1. chalcopyrite lithium indium ditelluride (#122): PBEsol reciprocal of the direction-averaged inverse hole effective mass 0.336 m0
2. aluminum tantalum niobium oxide Al2TaNbO8 (#8): PBEsol reciprocal of the direction-averaged inverse hole effective mass 2.779 m0
3. Ga2AlN3 (Immm), -0.5% uniaxial strain along [001]: r2SCAN reciprocal of the direction-averaged inverse hole effective mass 0.580 m0, E_strained − E_unstrained 0.352 meV per atom, applied uniaxial stress (σ > 0 for tension) -2.323 GPa
4. barium lead zirconium oxide BaPbZr2O6 (#25), ε_[001] = +0.8%, uniaxial: LAK (remark: doubtful) reciprocal of the direction-averaged inverse hole effective mass 1.786 m0
5. Sc5Al3N8 (R-3m): r2SCAN reciprocal of the direction-averaged inverse hole effective mass 0.449 m0
6. Al3 Ga5 S2 Se6 (#156), +2% (0001) biaxial strain, out-of-plane dimension fixed: PBE+D3(BJ) reciprocal of the direction-averaged inverse hole effective mass 0.326 m0, E_strained − E_unstrained 6.360 meV per atom, avg. in-plane stress (+ = tension) 2.262 GPa
7. lanthanum scandium aluminum oxide La2ScAlO6 (#123): AM05 reciprocal of the direction-averaged inverse hole effective mass 0.750 m0
8. ZnV2O6 (zinc metavanadate) (#5), ε_[001] = +0.5%, uniaxial: PBE reciprocal of the direction-averaged inverse hole effective mass 2.919 m0